First-principles data

Within ωB97M-V/C-PCM//B3LYP-D4, the aqueous cleavage of the Si-O bond of Si(NHSiH3)2(OH)-OSiH3 (a cluster model of silicon oxynitride) by acid hydrolysis with H3O⁺ (3 further explicit waters, etchant at 1 mol/L, associative path) (remark: this method missed its lab check) is found to have a Gibbs energy of the reactant complex relative to the separated reactants (25 °C) of 17.1 kJ/mol, a Gibbs energy of the first transition state relative to the separated reactants (Si-O forms, 25 °C) of 49.5 kJ/mol, a Gibbs energy of the first intermediate relative to the separated reactants (adduct, 25 °C) of 25.5 kJ/mol, a Gibbs energy of the second transition state relative to the separated reactants (3 H transfers, 25 °C) of 64.9 kJ/mol, a Gibbs energy of the second intermediate relative to the separated reactants (adduct, 25 °C) of -0.8 kJ/mol and a Gibbs energy of the third transition state relative to the separated reactants (Si-O forms, 25 °C) of 36.8 kJ/mol.
Ru(tmm) adsorbed on Ru(10-15) (tmm: trimethylenemethane) was studied in r2SCAN+rVV10//rev-vdW-DF2 (remark: the same calculation in rev-vdW-DF2 missed its lab check), where its formation energy (against Ru(s), CH4(g) and H2(g)) equals 2.56 eV.
Within optB88-vdW//PBE0-D3(BJ), the gas-phase reaction CH3CH2NHCH3 → CH3NH2 + C2H4 (remark: the same calculation in ωB97M-V missed its lab check on main-group barriers) is found to have an activation enthalpy at 298 K (one step) of 255.7 kJ/mol.
Within optB88-vdW//rev-vdW-DF2, the bond-breaking step that turns adsorbed AlH2Cl into adsorbed AlHCl plus hydrogen adatom on Al/Co-terminated CoAl(110) (remark: this method puts whole depositions too far uphill) is found to have a reaction energy (each species adsorbed separately) of -0.19 eV.